| Formula | Symmetry | Case | Theory | Result |
|---|---|---|---|---|
| CuCoS2 | P-6m2 | - | MACE-MPA-0 (machine-learned potential) | V/N 15.9 Å³ per atom |
| Ga2In6Se5S3 | #156 | +1.5% uniaxial strain along [1-100] | PBE+D3(BJ) | hole effective mass (harmonic mean over directions) 0.147 m0; energy difference ΔE with respect to the unstrained lattice 1.114 meV atom⁻¹; uniaxial stress (tension positive) 0.932 GPa |